[time-dependent r2SCAN] MnCrGeO6 (space group P42nm): position of the main maximum of −Im(1/ε) in TD-DFT = 27.7 eV